Computed values

- La4Mg3Ga (R-3m, rhombohedral): r2SCAN+SOC formation energy -0.25 eV per atom
- HgLaScCd (F-43m, cubic): HSE03 density of states within about 0.2 eV of the Fermi level 0.906 states/eV per atom, mean Fermi velocity 3.471 10⁵ m/s, shear modulus (Hill average) 24.32 GPa, Young's modulus (Hill average) 64.36 GPa, elastic constant C11 82.99 GPa, elastic constant C12 49.42 GPa
- germanium(IV) selenide (R-3m, rhombohedral), in the HfSe2 lattice: HSE06+D3(BJ) (remark: without LO-TO splitting) highest zone-center phonon frequency 291 cm⁻¹
- fergusonite lutetium orthoniobate (C2/c, monoclinic), biaxial ε_∥ = +2%, (001) plane: r²SCAN lowest optical phonon at the zone centre (negative if imaginary) 101.9 cm⁻¹